Calculated properties

gaseous La(NHMe)3, name: tris(methylamido)lanthanum / ωB97X-D3(BJ) / La-N distance (center to ligand) 2.303 Å / N-La-N angle 120 degrees